Computed values

formula & symmetry & system & theory & remark & result \\
\hline
gamma-TiAl & P4/mmm & - & LDA & - & volume 15.3 Å³/atom \\
tetragonal La2Zn2PSbO2 & P4mm & - & r²SCAN & - & lowest optical phonon at the zone centre (negative if imaginary) 57.49 cm⁻¹ \\
alpha-PbBiVO5 & - & at 2.5 GPa & r²SCAN & - & static permittivity 27.7 \\
tetragonal NbMoVCrC2 & P4mm & - & AM05 & doubtful: it includes the strain energy of another functional's geometry & energy of mixing from NbMoCr2C2 and NbMoV2C2 in the P4mm structure -24.75 meV/atom \\
monoclinic Ba3LaO4 & C2/m & -1.5% biaxial strain in the (001) plane & r²SCAN & - & volume 19.6 Å³/atom \\
orthorhombic Hf3Sc5In & Imm2 & - & HSE & - & volume 23.4 Å³/atom \\
rhombohedral CdZn4S3Te2 & R3m & at 1 GPa & Stillinger-Weber (force field) & without LO-TO splitting & top optical phonon 445 cm-1 \\
SnZr2Se3Te3 & Cm & - & BEEF-vdW & - & energy of formation -0.76 eV/atom \\